Calculated properties

clean Mo(110), C atom (bonded to H and 2 C, and to Mo of the surface; C-C 1.43 to 1.45 Å, C-surface Mo 2.20 Å; one of 2 alike) of intact adsorbed SiPh(OMe)3, 0.65 nm⁻² coverage / PBEsol ΔSCF on r2SCAN+rVV10 geometries (remark: its lab check passed, but had no case like this) / C 1s core-level binding energy relative to EF (calibrated against one experimental peak) 284.08 eV
aqueous SiF3-NHBH2 + OH⁻ reaction (Si–N cleavage, SiBN cluster model), explicit solvation by 3 further H2O, 1 mol dm⁻³ etchant, by an associative mechanism / DLPNO-CCSD(T)/CBS//B3LYP-D4 plus ωB97M-V/SMD solvation (remark: this method missed its lab check) / relative Gibbs energy of the pre-reactive complex (25 °C, separated reactants as zero) 25.4 kJ/mol / ΔG at 25 °C from the separated reactants to the first transition state (Si–O bond formation with hydrogen transfer) 38.6 kJ/mol / G_rel of the intermediate (adduct, 25 °C, separated reactants as reference) -71.5 kJ/mol / Gibbs free energy of TS2 (Si–N bond cleavage with 2 H transfers) relative to the separated reactants at 25 °C 28.9 kJ/mol / Gibbs energy ΔG of the post-reactive complex relative to the reactants at infinite separation (25 °C) -117.7 kJ/mol